Within r2SCAN meta-GGA, the (010) face of monoclinic HfTiMo2N4 (C2/m) (film thickness 4.3 Å) is found to have a workfunction of 3.39 eV.